DFT results

* PuNi2Si2 (space group I4/mmm): DFT (r2SCAN) density 9.25 g/cm3